First-principles data

Formula & Space group & Case & Theory & Remark & Substitution energy [eV] \\
\hline
In$_7$MgSr$_2$ & P$\bar{4}$m2, no. 115 & Sn incorporated on the In sublattice (Sn$_\text{In}$) (site 2 of 5), 1 in 28 & MS-PBEl & doubtful: it includes the strain energy of another functional's geometry & 0.23 \\
Al$_2$Ga$_4$N$_5$P & R3, no. 146 & As incorporated on the N sublattice (As$_\text{N}$) (site 3 of 3), 1 in 10 & HSE06 hybrid DFT & doubtful: it includes the strain energy of another functional's geometry & 2.52 \\
La$_5$OSi$_3$ & Fmmm, no. 69 & S incorporated on the O sublattice (S$_\text{O}$), 1 in 4 & SevenNet-0 (machine-learned potential) & - & 2.78 \\
3R beta-CuCNS & R3m & Br substituting for S, 1 in 8 & r²SCAN+D3(BJ) & - & 3.44 \\
Ba$_2$Bi & I4/mmm, no. 139 & As incorporated on the Bi sublattice (As$_\text{Bi}$), 1 in 10 & MACE-MPA-0 (machine-learned potential) & - & -0.02 \\
Al$_2$C & P$\bar{3}$m1, no. 164 & Pb incorporated on the Al sublattice (Pb$_\text{Al}$), 1 in 18 & r²SCAN+rVV10 & - & 2.87 \\
Ca$_2$Ni$_3$RhSb$_4$ & C222, no. 21 & Pd incorporated on the Ni sublattice (Pd$_\text{Ni}$) (4-fold site), 1 in 9 & MACE-MPA-0 (machine-learned potential) & - & -0.79 \\
SrPdAuSi2 & I-4m2 & In substituting for Si, 1 in 10 & vdW-DF2 & - & -0.16 \\
moncheite (PtTe$_2$) & - & Fe incorporated on the Pt sublattice (Fe$_\text{Pt}$), 1 in 9 & GGA-PBEsol & - & 0.67 \\
Al$_6$CoNi & P$\bar{6}$m2, no. 187 & Pt incorporated on the Ni sublattice (Pt$_\text{Ni}$), 1 in 4 & vdW-DF & doubtful: it includes the strain energy of another functional's geometry & -0.73 \\
HfIr$_9$Sc$_2$ & P4/mmm, no. 123 & Pt incorporated on the Ir sublattice (Pt$_\text{Ir}$) (site 1 of 4), 1 in 18 & r²SCAN+rVV10 & - & -0.43 \\
MoSi2-type Ti2Pd & I4/mmm & Na substituting for Ti, 1 in 18 & MACE-MPA-0 (machine-learned potential) & - & 2.51 \\